| Formula | Symmetry | Theory | Result |
|---|---|---|---|
| calcium lutetium oxide (Ca₃Lu₄O₉) | R3 | DFT-r2SCAN | hole mass (in the ab plane) 6.8 m_e; hole mass (along c) 1.1 m_e |
| barium palladium arsenide (BaPd₂As₂) | P4/nmm | DFT-r2SCAN | interband ε2 (3 eV) 5.4; interband ε2 (5 eV) 7.2 |
| Sc₅CoPd₂ intermetallic | Pbam | DFT-r2SCAN | largest spin moment within a sphere 1.25 μB; mean spin splitting in the top 1 eV of filled states 0.039 eV; mean spin splitting in the bottom 1 eV of empty states 0.024 eV; largest spin polarisation of a current 22 %; best other order less best altermagnet -0.9 meV per magnetic atom |
| lanthanum magnesium selenide (La₆Mg₂₃Se) | Fm3̄m | DFT-r2SCAN | plasma frequency 1.88 eV; rms Fermi velocity 2.21 ×10⁵ m/s; resistivity times mean free path 34.9 ×10⁻¹⁶ Ω m² |